Calculated properties

AgBiCr2O8 [I-4], V substituting for Cr (site 1 of 2), 1 in 8 by DFT (PBEsol) => net spin moment of the cell 1 μB, largest spin moment on one atom 0.165 μB
Rb2MnF5 [P4/mmm], Ni substituting for Mn, 1 in 4 by WC (remark: doubtful: the moment doesn't fit the electron count, so bands are partly filled on this k-mesh) => net spin moment of the cell 2.829 μB, largest spin moment on one atom 3.257 μB
ZnTe [P6₄22], Rh_Zn defect, 1 out of 12 by rVV10 (remark: doubtful: the moment doesn't fit the electron count, so bands are partly filled on this k-mesh) => net spin moment of the cell 0.883 μB, largest spin moment on one atom 0.483 μB
LaTaO4 [Cmc21], Te substituting for Ta, 1 in 4 by mTASK => net spin moment of the cell 0.998 μB, largest spin moment on one atom 0.238 μB
La₂Pd₂O₅ [P4₂/m], Au_Pd defect, 1 out of 8 by Hartree-Fock (remark: doubtful: the cell isn't fully relaxed) => net spin moment of the cell 1 μB, largest spin moment on one atom 0.687 μB
SiC [P3m1], Ni_Si defect (site 5 of 5), 1 out of 35 by HLE17 => net spin moment of the cell 2.051 μB, largest spin moment on one atom 0.918 μB
In₈TeS₂Se₅ [P3m1], P_S defect (site 1 of 2), 1 out of 6 by N12 (remark: doubtful) => net spin moment of the cell 0.124 μB, largest spin moment on one atom 0.024 μB
AgC₄N₃ [Ima2], Hg_Ag defect, 1 out of 4 by r2SCAN+D4 => net spin moment of the cell 1 μB, largest spin moment on one atom 0.290 μB
LiF [I4/mmm], neutral Li vacancy, under -1.6% of biaxial strain in the (001) plane, 32-atom cell by r2SCAN+D4 => net spin moment of the cell 1 μB, largest spin moment on one atom 0.095 μB
MgMnVP₂O₈F₂ [P1̄], neutral Va_F defect, periodic cell with 30 atoms by DFT (PBEsol) => net spin moment of the cell 13 μB, largest spin moment on one atom 3.961 μB
Rb2ZrClBr5 [I4mm], neutral Cl vacancy, 36-atom cell by BLYP => net spin moment of the cell 1 μB, largest spin moment on one atom 0.352 μB
NbOBr₃ [P4̄2₁m], neutral v_Br defect (1-fold site), periodic cell with 40 atoms by DFT (LDA) => net spin moment of the cell 1 μB, largest spin moment on one atom 0.373 μB
SrGa₂B₂O₇ [Cmcm], N_O defect (site 4 of 4), x_N = 7.14% by AM05 => net spin moment of the cell 1 μB, largest spin moment on one atom 0.395 μB
YAG (Y₃Al₅O₁₂) [Ia3̄d], Zr_Y defect, 1 out of 12 by DFT (PBEsol) => net spin moment of the cell 1 μB, largest spin moment on one atom 0.382 μB
BeLa₃CrS₇ [P6₃], neutral v_S defect (site 3 of 3), periodic cell with 24 atoms by DFT (r2SCAN) (remark: not the ground state) => net spin moment of the cell 8 μB, largest spin moment on one atom 3.521 μB
NiBi₂F₈, neutral v_F defect (next to 2 Ni) in a sheet, periodic cell with 33 atoms by r2SCAN+rVV10 => net spin moment of the cell 5 μB, largest spin moment on one atom 1.745 μB